Simulation summary

GaP(110) grown on SrTiN2(001), lattice match 2 / r2SCAN+rVV10 / work of separation: 0.422 J/m² / shortest distance across: 3.20 Å / interface dipole: 1.21 eV
Cu3Ge(100) grown on V3S(101) / r2SCAN+rVV10 / work of separation: 3.25 J/m² / shortest distance across: 2.45 Å / contact potential: 0.701 eV
Au(001) on β-YF3-type YF3(010) / r2SCAN+rVV10 (remark: this method failed a lab check: a work of adhesion's change between two substrates) / work of separation: 0.380 J/m² / work of adhesion (at most twice the metal's surface energy): 0.377 J/m² / contact angle: 137 degrees
Si3Ge(210) [diamond structure (310)] grown on tetragonal GeO2(100) / r2SCAN+rVV10 / work of separation: 1.52 J/m² / shortest distance across: 1.62 Å / interface dipole: -0.681 eV
CsAuCl3(112) grown on rhombohedral GeTe(11-20) / r2SCAN+rVV10 / work of separation: 0.465 J/m² / shortest distance across: 2.29 Å / interface dipole: 0.599 eV
Tm(10-10) grown on Hf2S(0001) / r2SCAN+rVV10 / work of separation: 3.18 J/m² / shortest distance across: 2.48 Å / contact potential: -2.45 eV
F-43m InAs(111)A on P-3m1 Ge2Sb2Te5(0001) / r2SCAN+rVV10 / work of separation: 0.400 J/m² / shortest distance across: 3.17 Å / interface dipole: 0.0567 eV
In(001) grown on TaIr3(110), lattice match 4 / r2SCAN+rVV10 / work of separation: 3.64 J/m² / shortest distance across: 2.67 Å / contact potential: -0.557 eV